| Compound | Case | Theory | Remark | Arrhenius Ea of the reaction from the adsorbed state at 250 °C [eV] | lg(k/s⁻¹) for the reaction starting from the adsorbed state, 250 °C | log10(k_rev/s⁻¹) at 250 °C | Decadic logarithm of the reaction probability per incident molecule at 250 °C |
|---|---|---|---|---|---|---|---|
| a-SiO2 slab with 4.1 surface OH per nm² | reaction O-H* + Ru(acac)2(CO)2 → O-Ru(acac)(CO)2* + Hacac (Ru(acac)2(CO)2 = bis(acetylacetonato)dicarbonylruthenium) at a full inhibitor layer of bis(dimethylamino)dimethylsilane (bound by SiMe2(NMe2)2 + H* → SiC4H12N* + C2H7N; 2.1 per nm²), supercell area 1.45 nm², p_gas = 10 Pa | transition-state theory on HSE06-D3(BJ)//r2SCAN+rVV10 | not checked against measurements; from a constrained structure, not a true saddle; one patch of a glass that a learned potential made; the slab has a lower form; the top may be a constrained point on the way into the layer; with estimated vibrations | 2.13 | -9.8 | 5.9 | -21.4 |